Calculated properties

Crystal	Space group	Case	Theory	Result	lab value
Ni8LaSr2CsP8	P4mm	-	r²SCAN, from the Fermi surface	average plasma frequency ω_p 4.05 eV	-
CdSn3GeTe3Se2	P3m1	-	r²SCANh	computed bandgap energy 0.46 eV	-
SbB3O6	C2	-	r2SCAN meta-GGA	ρ_calc 3.76 g/cm^3; formation energy ΔE_cp relative to the most competing phases -26 meV per atom; E_coh 6.10 eV per atom	-
Se8S	C2	-	HSE06 hybrid DFT	computed direct gap E_g^dir 1.88 eV	-
Sn2SeS	Pmc21	-	r²SCAN+rVV10	volume 25.9 Å³ per atom	-
Cd4Ti5C3	R-3m	-	r2SCAN meta-GGA	phonon contribution to the resistivity at T = 300 K along the best-conducting axis 12.20 micro-ohm cm; resistivity anisotropy ρ_max/ρ_min 5.54; r2SCAN electron-phonon resistivity at 77 K in the Ziman approximation 2.45 micro-ohm cm; phonon-limited temperature coefficient of resistivity α (r2SCAN, 300 K) 0.397 % per K; Drude relaxation time at 300 K (r2SCAN) 16.6 fs; r2SCAN plasma frequency 4.19 eV	-
wurtzite aluminum nitride	P63mc	-	r2SCAN meta-GGA	heat of formation -1.64 eV per atom	formation enthalpy -318.4 kJ/mol (wurtzite, 300 K)
Co2PtAl3	P-3m1	(01-11) surface	r2SCAN meta-GGA	vacuum work function 4.51 eV	-
ScBO3	P21/c	(001) surface	r2SCAN meta-GGA	γ_surf 1.11 J m⁻²	-
TiMg6O8	Fm-3m	temperature: 300	Boltzmann equation in the hybrid HSE06	average lattice thermal conductivity at 300 K from the Boltzmann transport equation (HSE06) 11.47 W/(m·K); phonon thermal conductivity κ_ph at 300 K in the direction of poorest heat conduction, calculated with HSE06 11.5 W/(m·K); lattice thermal conductivity anisotropy ratio κ_max/κ_min at 300 K (BTE, HSE06) 1.00; average phonon broadening relative to mode frequency at 300 K from the BTE with the HSE06 hybrid functional 1.62 %; relative coherence contribution to the lattice thermal conductivity at 300 K (BTE, HSE06) 6.74 %	-
silicon dioxide	Ia-3d	-	GGA-PBEsol	high-frequency dielectric constant 2.29; frequency of the lowest Γ-point optical mode 65 cm-1; highest Γ-point phonon frequency including LO–TO splitting 1216 cm-1; spectral width with ε′ < 0 between 770 and 1250 cm⁻¹ 154 cm-1	SiO2 (amorphous): electronic permittivity 2.13 (293 K, square of refractive index)
Mg3NiO4	Pm-3m	-	HSE06 hybrid DFT	highest zone-centre vibrational wavenumber from HSE06, excluding the LO shift 542 cm-1; HSE06 integrated intensity of the strongest infrared band 2685 km/mol per formula unit; volume-normalised total infrared band strength at the HSE06 level 64.00 km/mol per Å³; HSE06-calculated ratio of the strongest infrared line's strength to the summed strength of all lines 57 %; frequency ω of the mode with the highest IR intensity at the HSE06 level 414 cm-1	-